We ran transition-state theory on r²SCAN+rVV10 on MoOCl4 adsorbed on methylated amorphous SiO2 (a model of SiOCH), with 2.8 Si-CH3 and 1.4 OH per nm² (1.45 nm² cell, gas at 10 Pa) (remark: not checked against measurements; one patch of a glass that a learned potential made; the slab may have a lower form) and found that its log10(θ) at adsorption-desorption equilibrium for the intact molecule, 250 °C, reactions ignored is -6.7.